Calculated properties

We ran r²SCAN ΔSCF on r²SCAN+rVV10 geometries on a Si atom (in Cl3Si; bonded to 3 Cl, and to Si of the surface) of reacted SiCl4 (split into Cl3Si (on Si) and Cl (on Si)) on bare Si(100) p(2×2) surface with tilted dimers (coverage = 0.85/nm2) (remark: its lab check passed, but had no case like this; other products may be lower) and found that its Si 2p3/2 core ionization energy (relative to the vacuum level of the surface with no adsorbate, calibrated using one experimental peak) is 107.37 eV, its E_B(Si 2p3/2) − E_B(substrate Si 2p3/2) is 3.13 eV, its initial-state part of BE(Si 2p3/2) − BE(substrate Si 2p3/2) is 2.17 eV and its final-state contribution to the Si 2p3/2 core-level shift relative to the substrate peak is 0.96 eV.
We ran PBEsol ΔSCF on r²SCAN+rVV10 geometries on a surface Si atom (bonded to O and 2 C, and to O of the adsorbate; 1.3 Å below the adsorbate-free surface's top heavy atom) beside reacted hexafluoroacetylacetone (enol) (turned into C6H5F6O2 (with CH3 from the slab, on Si)) on α-cristobalite SiO2(101) surface with 2.4 OSi(CH3)3 and 2.4 OH groups per nm² (coverage = 0.61/nm2) (remark: its lab check passed, but had no case like this; one of several forms of this termination; other products may be lower) and found that its Si 2p3/2 core ionization energy (relative to the vacuum level of the surface with no adsorbate, calibrated using one experimental peak) is 106.47 eV and its E_B(Si 2p3/2) − E_B(substrate Si 2p3/2) is -1.11 eV.